At the HSE level, neutral P on the N site (site 1 of 3) in B5N3P2 [R3m] (40-atom cell, from the pure elements) (remark: doubtful: it includes the strain energy of another functional's geometry) shows a defect formation energy of 1.07 eV.
At the GGA-PBEsol level, CrRuIrGa [F-43m] (remark: not the ground state) shows a bulk modulus of 260 GPa.
According to HSE03, the (100) surface of ThCr2Si2-type RbCo2Se2 [I4/mmm] (7.6 Å film) has a net moment of 1.00 μB per atom.
At the r²SCAN level, Cu8Ni4In3Sn [I4mm] shows an energy of formation of -0.02 eV per atom.